| Formula | Symmetry | Case | Method | Remark | Energy relative to its best terrace site [eV] |
|---|---|---|---|---|---|
| Al | Fm-3m | adsorbed atomic N on the (111) surface, unreconstructed, with the B step (close-packed, with a triangular microfacet), on the vicinal (332) surface with terraces 13.1 Å wide, one N per 8.5 Å of step, with N at the step, in an fcc hollow, bonded to 2 Al of the step's edge and 1 Al of the terrace | RPBE on rescaled PBEsol geometries | not checked against measurements | -0.09 |
| Cu | Fm-3m | adsorbed I* on the (100) facet, surface: vicinal (9 -1 1) (no reconstruction), step-edge direction: [011], terrace width: 11.4 Å, coverage: 1 I per 7.6 Å of step, adsorption site: step, coordination: 2 Cu (step edge) + 2 Cu (terrace) | GGA-PBEsol | not checked against measurements | -0.04 |
| Ru | P6_3/mmc | adsorbed S* on the (0001) facet, A step (close-packed, square microfacet) on (01-19), unreconstructed, terraces averaging 10.5 Å between alternating A and B steps, 1 S/8.1 Å of step at the step, S–Ru coordination 2 (foot) + 2 (edge) + 1 (terrace) | GGA-PBEsol | not checked against measurements | -0.33 |
| Co | Fm-3m | adsorbed C* on the (111) facet, (1×1) (332) vicinal, B step (close-packed, triangular microfacet), w = 11.3 Å, step-site C with 1 + 1 + 2 Co neighbours (terrace + edge + foot), C spacing along the step 7.3 Å | RPBE on rescaled PBEsol geometries | not checked against measurements; a single point with large forces left, so relaxing it would change the energy | -0.38 |